DFT results

1. polar o-ZrO₂ with 9.38% of the cations replaced by Be and 4.69% of the O sites left vacant as compensation, zero stress, single Zr₂₉Be₃O₆₁ SQS, single domain, axis 1 ∥ long axis, axis 3 ∥ P (fluorite reference): r2SCAN+rVV10 (remark: a more distorted form of the stress-free polar phase is lower) e33 (clamped-ion) 0.43 C/m2, internal-relaxation part of the piezoelectric stress coefficient e33 -0.47 C/m2, C33 at fixed internal atomic coordinates 413 GPa
2. Y-substituted wurtzite AlN (33.3% cation-site substitution), (0001) film, -1% epitaxial strain, one Al₃₂Y₁₆N₄₈ SQS supercell, single-domain state: r2SCAN+rVV10 e33 (clamped-ion) -0.58 C/m2, internal-relaxation part of the piezoelectric stress coefficient e33 2.49 C/m2, C33 at fixed internal atomic coordinates 365 GPa
3. polar orthorhombic (Pca21) HfO2 with Gd on 6.25% of the cation sites and compensating vacancies on 1.56% of the O sites, (111) film at -2% biaxial strain, one quasi-random Hf30Gd2O63 cell, single domain, axis 1 the long one and 3 along the polarization as counted from fluorite: r2SCAN+rVV10 e33 (clamped-ion) 0.59 C/m2, internal-relaxation part of the piezoelectric stress coefficient e33 -2.31 C/m2, C33 at fixed internal atomic coordinates 466 GPa
4. polar o-Hf₀.₅Zr₀.₅O₂ with 6.25% of the cations replaced by Mg and 3.12% of the O sites left vacant as compensation, (111) film, +2% biaxial strain, Hf₁₅Zr₁₅Mg₂O₆₂ SQS cell, single domain, axis 1 = long axis, axis 3 ∥ P (fluorite reference): r2SCAN+rVV10 e33 (clamped-ion) 0.50 C/m2, internal-relaxation part of the piezoelectric stress coefficient e33 -1.18 C/m2, C33 at fixed internal atomic coordinates 423 GPa
5. Zn and Ta co-doped wurtzite GaN (33.3% and 16.7% of cation sites, respectively), stress-free, Ga₂₄Zn₁₆Ta₈N₄₈ SQS supercell, one configuration, monodomain: r2SCAN+rVV10 e33 (clamped-ion) -0.90 C/m2, internal-relaxation part of the piezoelectric stress coefficient e33 2.31 C/m2, C33 at fixed internal atomic coordinates 412 GPa
6. wurtzite Al₀.₇₅Sc₀.₂₅N with 2.08% Zn on the cation sublattice and 2.08% O on the anion sublattice, stress-free, Al₃₅Sc₁₂ZnN₄₇O SQS supercell, one configuration, monodomain: r2SCAN+rVV10 e33 (clamped-ion) -0.50 C/m2, internal-relaxation part of the piezoelectric stress coefficient e33 2.75 C/m2, C33 at fixed internal atomic coordinates 389 GPa
7. HfO₂:Si (Pca2₁, Si on 6.25% of cation sites), (001) film, -2% biaxial strain, Hf₃₀Si₂O₆₄ SQS cell, single domain, axis 1 = long axis, axis 3 ∥ P (fluorite reference): r2SCAN+rVV10 e33 (clamped-ion) 0.58 C/m2, internal-relaxation part of the piezoelectric stress coefficient e33 -1.55 C/m2, C33 at fixed internal atomic coordinates 476 GPa
8. polar orthorhombic (Pca21) HfO2 with La on 6.25% of the cation sites, Al on 6.25% of the cation sites and compensating vacancies on 3.12% of the O sites, stress-free, one quasi-random Hf28La2Al2O62 cell, single domain, axis 1 the long one and 3 along the polarization as counted from fluorite: r2SCAN+rVV10 (remark: the polar phase is strongly distorted) e33 (clamped-ion) 0.44 C/m2, internal-relaxation part of the piezoelectric stress coefficient e33 -1.96 C/m2, C33 at fixed internal atomic coordinates 441 GPa
9. Ce-substituted polar orthorhombic ZrO₂ (6.25% of cation sites) with plane-by-plane dopant filling of adjacent cation planes normal to the Pca2_1 c axis, zero stress, Zr₃₀Ce₂O₆₄ supercell, single domain, axis 1 ∥ long axis, axis 3 ∥ P (fluorite reference): r2SCAN+rVV10 e33 (clamped-ion) 0.66 C/m2, internal-relaxation part of the piezoelectric stress coefficient e33 -2.51 C/m2, C33 at fixed internal atomic coordinates 416 GPa
10. polar orthorhombic (Pca21) Hf0.5Zr0.5O2 with La on 6.25% of the cation sites, Ge on 3.12% of the cation sites and compensating vacancies on 1.56% of the O sites, stress-free, one quasi-random Zr15Hf14La2GeO63 cell, single domain, axis 1 the long one and 3 along the polarization as counted from fluorite: r2SCAN+rVV10 e33 (clamped-ion) 0.56 C/m2, internal-relaxation part of the piezoelectric stress coefficient e33 -1.80 C/m2, C33 at fixed internal atomic coordinates 424 GPa
11. polar o-ZrO₂ with 3.12% of the cations replaced by Sr and 1.56% of the O sites left vacant as compensation, (111) film, 0% biaxial strain, Zr₃₁SrO₆₃ SQS cell, single domain, axis 1 = long axis, axis 3 ∥ P (fluorite reference): r2SCAN+rVV10 e33 (clamped-ion) 0.61 C/m2, internal-relaxation part of the piezoelectric stress coefficient e33 -2.22 C/m2, C33 at fixed internal atomic coordinates 411 GPa
12. In-substituted wurtzite AlN (8.33% cation-site substitution), (0001) film, 0% epitaxial strain, one Al₄₄In₄N₄₈ SQS supercell, single-domain state: r2SCAN+rVV10 e33 (clamped-ion) -0.48 C/m2, internal-relaxation part of the piezoelectric stress coefficient e33 1.92 C/m2, C33 at fixed internal atomic coordinates 462 GPa
13. B-substituted wurtzite AlN (6.25% cation-site substitution), stress-free, Al₄₅B₃N₄₈ SQS supercell, one configuration, monodomain: r2SCAN+rVV10 e33 (clamped-ion) -0.45 C/m2, internal-relaxation part of the piezoelectric stress coefficient e33 1.87 C/m2, C33 at fixed internal atomic coordinates 490 GPa
14. polar o-ZrO₂ with 12.5% of the cations replaced by Nd and 3.12% of the O sites left vacant as compensation, zero stress, single Zr₂₈Nd₄O₆₂ SQS, single domain, axis 1 ∥ long axis, axis 3 ∥ P (fluorite reference): r2SCAN+rVV10 (remark: the polar phase is strongly distorted) e33 (clamped-ion) 0.41 C/m2, internal-relaxation part of the piezoelectric stress coefficient e33 -0.40 C/m2, C33 at fixed internal atomic coordinates 427 GPa
15. Ca-substituted wurtzite ZnO (8.33% cation-site substitution), (0001) film, -1% epitaxial strain, one Zn₄₄Ca₄O₄₈ SQS supercell, single-domain state: r2SCAN+rVV10 e33 (clamped-ion) -0.67 C/m2, internal-relaxation part of the piezoelectric stress coefficient e33 2.00 C/m2, C33 at fixed internal atomic coordinates 305 GPa
16. Zn and Ti co-doped wurtzite Al₀.₆₇Sc₀.₃₃N (8.33% and 8.33% of cation sites, respectively), stress-free, Al₂₄Sc₁₆Ti₄Zn₄N₄₈ SQS supercell, one configuration, monodomain: r2SCAN+rVV10 (remark: functionals disagree widely) e33 (clamped-ion) -0.59 C/m2, internal-relaxation part of the piezoelectric stress coefficient e33 3.65 C/m2